Simulation summary

When the (001) facet of YAlC in Cmcm, #63 is calculated with r²SCAN, the electron work function is 3.5 eV.
When the (210) surface of Zr3Si in P42/n is calculated with r²SCAN, the electron work function is 3.6 eV.
We ran r²SCAN on the (130) facet of Y4PbS2 in Cmcm, #63 and found that its electron work function is 3.3 eV.
We ran r²SCAN on the (01-12) surface of Cu3Al2 in R-3m and found that its electron work function is 4.3 eV.
When the (010) surface of YIrZn2 in Cmcm is calculated with r²SCAN, the electron work function is 3.0 eV.
When the (100) surface of Tb2Zn2Ga3 in Cmcm is calculated with r²SCAN, the electron work function is 3.7 eV.
When the (120) facet of Pt5In2 in Cccm, #66 is calculated with r²SCAN, the electron work function is 5.0 eV.
We ran RPBE on the (10-1) facet of In5Sn6 in C2/m, #12 and found that its electron work function is 3.9 eV.
When the (112) facet of Ni5Pd2 in Ibam, #72 is calculated with r²SCAN, the electron work function is 4.8 eV.
We ran r²SCAN on the (10-11) surface of MgNb2Ru3 in P-3m1 and found that its electron work function is 3.9 eV.
We ran r²SCAN on the (20-3) facet of Hf5Zr2N2 in C2/m, #12 and found that its electron work function is 3.6 eV.
We ran r²SCAN on the (111) facet of Ca3Pt2Ga2 in Pbcm, #57 and found that its electron work function is 2.9 eV.
We ran r²SCAN on the (211) facet of Zr2AlSi2 in P4/mbm, #127 and found that its electron work function is 4.2 eV.
When the (501) facet of Fe4Ir in I4/m, #87 is calculated with r²SCAN, the electron work function is 4.2 eV.
We ran r²SCAN on the (110) surface of Heusler Co2MnSb in Fm-3m and found that its electron work function is 4.4 eV.
We ran r²SCAN on the (021) facet of Lu3Pd in Pnma, #62 and found that its electron work function is 3.4 eV.
When the (11-20) facet of La5Sn3C in P63/mcm, #193 is calculated with r²SCAN, the electron work function is 3.8 eV.
When the (10-12) surface of Hf2TaC3 in P-3m1 is calculated with r²SCAN, the electron work function is 3.5 eV.
When the (211) facet of Th3Ga2 in P4/mbm, #127 is calculated with r²SCAN, the electron work function is 3.3 eV.
We ran r²SCAN on the (0001) surface of La5CuBi3 in P63/mcm and found that its electron work function is 2.6 eV.
We ran r²SCAN on the (013) surface of SrRhSi2 in P21/m and found that its electron work function is 3.4 eV.
When the (010) facet of Fe7Al3 in C2/m, #12 is calculated with r²SCAN, the electron work function is 4.6 eV.
When the (11-3) facet of Sc5Ge2 in C2/c, #15 is calculated with r²SCAN, the electron work function is 3.5 eV.
We ran GGA-PBEsol on the (010) facet of La3Ni3Zn in Cmcm, #63 (ISPIN = 1) and found that its electron work function is 2.2 eV.